Computed values

With PET-OMat-S (machine-learned potential), we obtain for Na4InRh3Se8 (R-3m) a Hill-averaged shear modulus GH of 25.13 GPa, a Young's modulus E in the Hill approximation of 64.49 GPa, an elastic tensor component C11 of 108.8 GPa, an elastic tensor component C12 of 34.30 GPa, an elastic tensor component C13 of 29.01 GPa and an elastic tensor component C33 of 61.71 GPa.
With PET-OMat-S (machine-learned potential), we obtain for YPtSn (P-62m) a Hill-averaged shear modulus GH of 51.90 GPa, a Young's modulus E in the Hill approximation of 133.8 GPa, an elastic tensor component C11 of 175.8 GPa, an elastic tensor component C12 of 66.99 GPa, an elastic tensor component C13 of 80.41 GPa and an elastic tensor component C33 of 145.2 GPa.
With PET-OMat-S (machine-learned potential), we obtain for Fe3B2 (P4/mbm) a Hill-averaged shear modulus GH of 115.2 GPa, a Young's modulus E in the Hill approximation of 294.1 GPa, an elastic tensor component C11 of 356.3 GPa, an elastic tensor component C12 of 141.4 GPa, an elastic tensor component C13 of 175.6 GPa and an elastic tensor component C33 of 285.1 GPa.
Calculations on AlSI (Pmn21) with HSE06+D3(BJ) yield a Hill-averaged shear modulus GH of 14.13 GPa, a Young's modulus E in the Hill approximation of 34.76 GPa and an isotropic Poisson ratio (VRH) of 0.230.
With SevenNet-l3i5 (machine-learned potential), we obtain for ZnCuO2 (P4/mmm) a Hill-averaged shear modulus GH of 53.25 GPa, a Young's modulus E in the Hill approximation of 144.5 GPa, an E_mix (ref. ZnO and CuO, both Fm-3m) of 1.002 meV per atom, an isotropic Poisson ratio (VRH) of 0.357, a longitudinal sound velocity vl (polycrystalline) of 5.930 km s⁻¹ and a S-wave velocity of the polycrystalline material of 2.798 km s⁻¹.
With EAM (force field), we obtain for FeCoPd2Ni5 (Cm) a Hill-averaged shear modulus GH of 55.51 GPa, a Young's modulus E in the Hill approximation of 148.6 GPa, a highest zone-center phonon frequency of the computed cell of 264.6 cm^-1, an E_mix (ref. Co2Pd2Ni5 and Fe2Pd2Ni5, both C2/m) of -0.770 meV per atom, an isotropic Poisson ratio (VRH) of 0.339 and a longitudinal sound velocity vl (polycrystalline) of 4.885 km s⁻¹.
Calculations on GaAl3As2PBi (Cm) with HSE06 yield a Hill-averaged shear modulus GH of 40.52 GPa, a Young's modulus E in the Hill approximation of 101.5 GPa, an E_mix (ref. GaAl3P3Bi and GaAl3As3Bi, both R3m) of 2.683 meV per atom, an isotropic Poisson ratio (VRH) of 0.253, a longitudinal sound velocity vl (polycrystalline) of 5.147 km s⁻¹ and a S-wave velocity of the polycrystalline material of 2.961 km s⁻¹.
With PET-OMAD-S (machine-learned potential), we obtain for Ag2SnSe2Te (Cmc21) a Hill-averaged shear modulus GH of 11.86 GPa, a Young's modulus E in the Hill approximation of 32.77 GPa, an isotropic Poisson ratio (VRH) of 0.382, a longitudinal sound velocity vl (polycrystalline) of 3.219 km s⁻¹, a S-wave velocity of the polycrystalline material of 1.408 km s⁻¹ and a θD^el of 154.6 K.